First-principles data

1,2,4-triazole adsorbed on amorphous SiO2 with 4.1 Si-CH3 per nm², coverage 0.69 × 10¹⁴ cm⁻², molecular state by r²SCAN+rVV10 (remark: one small patch, and a learned potential made the glass) => length of the shortest N-H···O H-bond, measured from the adsorbate H atom to the acceptor 2.25 Å, largest change in C-N bond length on adsorption -0.006 Å, largest change in N-H bond length on adsorption 0.005 Å, largest change in N–N bond distance upon adsorption -0.003 Å
HfCp2Cl2 adsorbed on hydroxylated α-Al2O3(0001), with 15.3 bridging OH per nm², coverage 0.73 × 10¹⁴ cm⁻², molecular state by r²SCAN+rVV10 => closest H···Cl hydrogen-bonding contact, surface O-H as donor 2.40 Å, largest change in Hf-C bond length on adsorption -0.048 Å, largest change in Hf-Cl bond length on adsorption 0.035 Å, largest change in C–C bond distance upon adsorption 0.015 Å
CO2/a-Si3N4 (4.3 NH2 nm⁻², 4.3 NH nm⁻²), coverage 0.86 × 10¹⁴ cm⁻², molecular state by r²SCAN+rVV10 (remark: one small patch, and a learned potential made the glass; the surface is metastable, as it has a lower form; at best metastable, as a reacted form is lower in r2SCAN+rVV10) => closest H···O hydrogen-bonding contact, surface N-H as donor 2.27 Å, largest change in C-O bond length on adsorption 0.004 Å
SiH2(NMe2)2 adsorbed on Si(100)-(2×1), with one OH and one H on each dimer, and every OH on the same side of the row, coverage 0.85 per nm², intact by r²SCAN+rVV10 => closest H···N hydrogen-bonding contact, surface O-H as donor 1.79 Å, largest change in Si-N bond length on adsorption 0.026 Å, largest change in C-N bond length on adsorption 0.022 Å